Calculated properties

| Compound | Case | Method | Remark | Energy of the crystal that it was cut from relative to the bulk wurtzite (P63mc) phase [meV per cation] |
|---|---|---|---|---|
| freestanding (100)-oriented film of rocksalt AlN (Fm-3m, 8 cation layers thick) | 2×2 slab, coverage of 2 H2O per 32 Å² on each face | one-shot HSE06 on r²SCAN+rVV10 orbitals and geometries | not checked against measurements | 314.4 |